Calculated properties

Formula & Symmetry & Method & Change of ¹⁹F's shielding with volume [ppm per %] & Largest span of ¹⁹F's shielding [ppm] \\
\hline
rhombohedral ZnPtF₆ & R3̄ & r2SCAN-L & 0.78 & 223 \\
MgNiF6 & Fm-3m & r2SCAN-L & -2.88 & 13 \\